With HSE06 hybrid DFT, we obtain for the (010) facet of Y2SiO4(CO3) [P-1, triclinic] (top layer O (out of OC), then C (out of OC) and O, from the bulk band edges) an ionization potential of 8.84 eV.
Calculations on the (101) facet of Ti2Pd2InBi [I-42d, tetragonal] (top layer TiBi, then Pd and TiIn, from the bulk band edges) with HSE06 hybrid DFT yield an ionization potential of 4.34 eV.
Calculations on the (210) facet of PdP2O6 [Pmna, orthorhombic] (top layer half a plane of O, then PO, from the bulk band edges) with HSE06 hybrid DFT yield an ionization potential of 9.18 eV.
With r2SCAN+rVV10, we obtain for the (011) facet of BaCuScTe3 [Cmcm, orthorhombic] (top layer Cu, then 2 Te, from the bulk band edges) an ionization potential of 4.82 eV.
Calculations on the (001) surface of SmTiO3Cl [C2/m] (ending in Cl over Sm, from the bulk band edges) with r2SCAN meta-GGA (remark: 4f levels left out) yield an ionization potential of 7.63 eV.
With r2SCAN meta-GGA, we obtain for the (100) surface of Bi6MgO8(SO4)2 [C2] (ending in O over O, from the bulk band edges) an ionization potential of 6.02 eV.
With r2SCAN meta-GGA, we obtain for the (10-10) surface of Sr5Nb4O15 [P-3c1] (ending in O over Sr2NbO2, from the bulk band edges) an ionization potential of 6.18 eV.
Calculations on the (10-10) facet of 10H-zinc sulphide [P6_3mc, hexagonal] (top layer Zn3S3, then Zn4S4, from the bulk band edges) with r2SCAN meta-GGA yield an ionization potential of 6.50 eV. Experimentally, ZnS (phase not stated) has an ionisation energy of 7.6 eV.
With r2SCAN+rVV10, we obtain for the (001) facet of Cs2GeSe3 [C2/m, monoclinic] (top layer Se, then Cs, from the bulk band edges) an ionization potential of 4.84 eV.
Calculations on the (110) surface of stannite Cu2CdSiTe4 [I-42m] (ending in CdSiTe2 over Te, from the bulk band edges) with r2SCAN+rVV10 yield an ionization potential of 5.00 eV.
With HSE06 hybrid DFT, we obtain for the (101) facet of CdGeN2 (cadmium germanium nitride) [I-42d, tetragonal] (top layer half a plane of N, then Cd, from the bulk band edges) an ionization potential of 5.58 eV.
With HSE06 hybrid DFT, we obtain for the (10-11) facet of cadmium metagermanate ilmenite [R-3, rhombohedral] (top layer O, then Ge, from the bulk band edges) an ionization potential of 8.91 eV.